Computed values

* substitutional N at the O site in low-density amorphous InGaZnO4 (ρ = 5.53 g/cm³), at an O site originally bonded to Ga at 1.81 Å, Ga at 1.90 Å, In at 2.14 Å: HSE06 (relaxed in HSE06) (remark: a learned potential made the glass; not checked against measurements, and a related check on crystals missed; one site in one model) effective correlation energy U 0.76 eV